First-principles data

C14 WBe2 [P63/mmc] by r2SCAN meta-GGA → E_form -0.32 eV atom⁻¹